- wurtzite Al0.75Sc0.25N with Ti on 12.5% of the cation sites and compensating vacancies on 4.17% of the cation sites, stress-free, one quasi-random Al28Sc12Ti6N48 cell, uniform polarization reversal through the layered hexagonal structure: DFT-PBEsol (remark: the same calculation in r2SCAN+rVV10 missed its lab check; real films switch at far lower fields) theoretical intrinsic coercivity from the steepest slope of the polarization-reversal path, forward 4.0 MV/cm, intrinsic coercive field from the maximum slope of the switching path, backward 3.8 MV/cm
- polar orthorhombic ZrO2 (space group 29) with a cation-site Ce fraction of 6.25%, (111) film at -3% biaxial strain, one quasi-random Zr30Ce2O64 cell, uniform polarization reversal with oxygen crossing the cation planes, through Pbcm: DFT (r2SCAN) (remark: the same calculation in r2SCAN+rVV10 missed its lab check; real films switch at far lower fields) theoretical intrinsic coercivity from the steepest slope of the polarization-reversal path, forward 13.3 MV/cm, intrinsic coercive field from the maximum slope of the switching path, backward 12.3 MV/cm
- polar orthorhombic (Pca21) ZrO2 with Y on 6.25% of the cation sites and compensating vacancies on 1.56% of the O sites, (001) film at 0% biaxial strain, one quasi-random Zr30Y2O63 cell, uniform polarization reversal with the polar and spacer layers swapping roles: r2SCAN+rVV10 (remark: this method missed its lab check; real films switch at far lower fields) theoretical intrinsic coercivity from the steepest slope of the polarization-reversal path, forward 7.4 MV/cm, intrinsic coercive field from the maximum slope of the switching path, backward 5.4 MV/cm
- wz-GaN with a cation-site Y concentration of 16.7%, (0001) film at +2% biaxial strain, one quasi-random Ga40Y8N48 cell, uniform polarization reversal through the layered hexagonal structure: DFT-PBEsol (remark: the same calculation in r2SCAN+rVV10 missed its lab check; real films switch at far lower fields) theoretical intrinsic coercivity from the steepest slope of the polarization-reversal path, forward 28.7 MV/cm, intrinsic coercive field from the maximum slope of the switching path, backward 28.8 MV/cm